Computed values

| Formula | Symmetry | Functional | Remark | Result | observed |
|---|---|---|---|---|---|
| Pd<sub>3</sub>Al<sub>7</sub> | Im-3m | r2SCAN meta-GGA | - | density of states at the Fermi level 0.25 per eV per atom | - |
| Ta<sub>3</sub>Ga<sub>2</sub>N | P4<sub>1</sub>32 | r2SCAN meta-GGA | - | n(N 2p) per atom summed over filled states 4.1; centre of gravity of the occupied N 2p states with respect to the Fermi energy -6.46 eV | - |
| Rb(NH<sub>3</sub>)<sub>2</sub>F | C2/c | r2SCAN meta-GGA | - | [101]-direction electron mass 0.48 m0; electron effective mass along b 0.50 m0; effective mass m<sub>n</sub>* for electrons 8° away from [10−1] 0.52 m0 | - |
| HfCoB4 | Cmmm | r2SCAN meta-GGA | - | G-modulus 179 GPa; E 436 GPa; Poisson's ratio 0.22; ρ 9.06 g/cm³; bulk modulus −V(∂P/∂V) 251 GPa; universal anisotropy 0.32 | - |
| MnS<sub>2</sub> | Pnnm | r2SCAN meta-GGA | - | compression modulus 75 GPa | MnS2 (hauerite, Pa-3): bulk modulus 76 GPa (static compression) |
| CaMoN<sub>2</sub> | P6<sub>3</sub>/mmc | r2SCAN meta-GGA | - | compression modulus 235 GPa | - |
| CsNaSi2O5 | Pna21 | r²SCAN+SOC | - | SOC-corrected r2SCAN band gap 5.31 eV | - |
| Fe<sub>3</sub>Si | P4/mmm | r2SCAN meta-GGA | - | m(Si) -0.12 Bohr magnetons | - |
| Ca<sub>3</sub>Mg<sub>3</sub>Ga<sub>8</sub> | Immm | r2SCAN meta-GGA | - | NN Ga–Ga separation 2.56 Å; NN Mg–Ga separation 2.73 Å; NN Ca–Ga separation 3.10 Å | - |
| K<sub>4</sub>CeHo<sub>3</sub>O<sub>8</sub> | R-3m | r²SCAN+U shifted to the HSE06 gap | 4f levels left out | calculated offset of the absorption onset above the band gap 0.69 eV; E<sub>onset</sub> (direct absorption, α = 10/μm) 6.32 eV; α<sub>dir</sub>(589 nm) 0.00 per μm; photovoltaic efficiency limit of a 0.5 μm film from direct optical transitions 5.2 % | - |
| IrTe<sub>6</sub>Br<sub>3</sub> | R-3c | r²SCAN+rVV10 | - | mean atomic volume 31.0 Å³/atom | - |
| Os2NBr8 | P-1 | r²SCAN+rVV10 | - | effective mass m<sub>n</sub>* for electrons 13° away from [1−10] 3.6 m0; effective mass m<sub>n</sub>* for electrons 15° away from [11−1] 11 m0; effective mass m<sub>n</sub>* for electrons 14° away from [111] 15 m0 | - |